1. Ga5InP2Sb4 (P3m1, No. 156), -0.75% biaxial strain in the (0001) plane: DFT-PBEsol strain energy E_s 1.298 meV per atom, average in-plane normal stress (+ tensile, − compressive) -0.952 GPa
2. beta-V2Zn2O7 (C2/m, No. 12): DFT-HSE06 distance from zinc to the closest atom in its first coordination shell 2.000 Å, distance from zinc to the furthest atom in its first coordination sphere 2.507 Å
3. La2SiBr2 (R-3m, No. 166): r2SCAN+rVV10 (remark: doubtful) hole effective mass m_h* harmonically averaged over directions 0.915 m0
4. AlFe5Ti6 (Immm, No. 71): OFR2 DOS near E_F (about ±0.4 eV) 0.858 states/eV per atom
5. Rh4HfLa2Si3 (P-4m2, No. 115), on the lattice of La2HfRh4Ge3: DFT-r2SCAN theoretical energy gap 0.00 eV
6. AgLa4S7 (C2/m, No. 12), +2.4% biaxial strain in the (010) plane: DFT-r2SCAN distance from lanthanum to the furthest atom in its first coordination sphere 3.661 Å, out-of-plane strain normal to (010) -1.861 %
7. Ag3PO4 (P-43m, No. 215): AM05 theoretical energy gap 0.00 eV
8. CuAuLaCa (F-43m, No. 216): DFT-PBEsol mass per unit volume 7.773 g/cm3, mean nearest-neighbour (NN) spacing 3.124 Å, cell length a 7.215 Å, average of the 8 shortest interatomic distances from the Cu site 3.124 Å
9. VZr2Ge6 (C222, No. 21): DFT-HSE06 formation enthalpy -0.41 eV per atom
10. BaAg4Sn (F-43m): PET-OMat-S (machine-learned potential) atomic volume 23.5 Å^3/atom
11. Ni5CrTi6 (Cmmm, No. 65): DFT-r2SCAN DOS near E_F (about ±0.4 eV) 1.155 states/eV per atom
12. La3CuSnSe7 (P63): PBEsol+D3(BJ) theoretical E_g (direct) 1.392 eV
13. Ga6Sr4O12S (I-43m, No. 217): DFT-PBEsol lowest zone-center optical phonon frequency (negative if imaginary) -38.45 cm^-1, mean electronic dielectric constant ε_∞ 3.104, direction-averaged n(0) 1.762, n_e − n_o 0.000
14. Al6AgCoRu2 (Amm2, No. 38), at 20 GPa: DFT-PBEsol atomic volume 12.4 Å^3/atom
15. SiS2-type BeCl2: HSE06@PBE theoretical E_g (direct) 8.047 eV
16. NbWMoTe6 (P3m1): r2SCAN+rVV10 bulk elastic modulus 39 GPa